Simulation summary

HfRu3 [Pm-3m]
functional: PBEsol
volume: 14.8 Å³ per atom